Cs4CdBi2 (R-3m); r2SCAN+rVV10; elastic constant C11 16.5 GPa; elastic constant C12 7.5 GPa; elastic constant C13 5.7 GPa; elastic constant C33 24.4 GPa; elastic constant C44 2.1 GPa; elastic constant C14 0.0 GPa
Ru2Rh3 (C2/m); r²SCAN; elastic constant C44 232 GPa; elastic constant C55 170 GPa; elastic constant C66 231 GPa; elastic constant C15 39.7 GPa; elastic constant C25 0.2 GPa; elastic constant C35 -43.4 GPa
Ag2AuZn4 (Cmmm); r²SCAN; elastic constant C44 26.8 GPa; elastic constant C55 39.0 GPa; elastic constant C66 60.3 GPa
LaCo5Si3 (Cmcm); r²SCAN; elastic constant C11 229 GPa; elastic constant C12 56.9 GPa; elastic constant C13 117 GPa; elastic constant C22 277 GPa; elastic constant C23 114 GPa; elastic constant C33 231 GPa
La2AuSi2 (C2/m); r²SCAN; elastic constant C44 51.9 GPa; elastic constant C55 41.0 GPa; elastic constant C66 44.4 GPa; elastic constant C15 -12.0 GPa; elastic constant C25 0.3 GPa; elastic constant C35 -19.6 GPa
FeNi4Pd (C2/m); r²SCAN; elastic constant C44 134 GPa; elastic constant C55 86.5 GPa; elastic constant C66 127 GPa; elastic constant C15 31.1 GPa; elastic constant C25 1.4 GPa; elastic constant C35 -32.2 GPa
C10H6N2O4 (P-1); r2SCAN+rVV10; elastic constant C45 2.6 GPa; elastic constant C46 -1.5 GPa; elastic constant C56 1.5 GPa
CoInNbS3 (P2_1/m); r²SCAN; elastic constant C46 7.6 GPa
C18H18N8Pd (P-1); r2SCAN+rVV10; elastic constant C44 9.7 GPa; elastic constant C55 9.0 GPa; elastic constant C66 9.6 GPa; elastic constant C14 0.8 GPa; elastic constant C15 -0.1 GPa; elastic constant C16 0.0 GPa
Mn2TiSe4 (Cm); r²SCAN; elastic constant C44 28.1 GPa; elastic constant C55 28.6 GPa; elastic constant C66 22.0 GPa; elastic constant C15 1.3 GPa; elastic constant C25 -0.6 GPa; elastic constant C35 -2.5 GPa
C12H11CuIN3O (P-1); r2SCAN+rVV10; elastic constant C24 0.8 GPa; elastic constant C25 0.3 GPa; elastic constant C26 12.0 GPa; elastic constant C34 0.1 GPa; elastic constant C35 -0.5 GPa; elastic constant C36 3.3 GPa
Ca2NiN2 (C2/m); r²SCAN; elastic constant C44 16.9 GPa; elastic constant C55 34.3 GPa; elastic constant C66 39.3 GPa; elastic constant C15 8.9 GPa; elastic constant C25 -9.6 GPa; elastic constant C35 27.8 GPa
La3Mo4O16F (P-1); r²SCAN; elastic constant C45 0.3 GPa; elastic constant C46 1.8 GPa; elastic constant C56 -3.5 GPa
CaYO(BO3) (Pnma); r²SCAN; elastic constant C11 201 GPa; elastic constant C12 75.3 GPa; elastic constant C13 76.9 GPa; elastic constant C22 169 GPa; elastic constant C23 54.5 GPa; elastic constant C33 149 GPa
marcasite-type FeSe2; r²SCAN; elastic constant C11 248 GPa; elastic constant C12 41.9 GPa; elastic constant C13 81.3 GPa; elastic constant C22 310 GPa; elastic constant C23 38.0 GPa; elastic constant C33 246 GPa
Zr2TiPd4As4 (Pm); r²SCAN; elastic constant C46 -1.0 GPa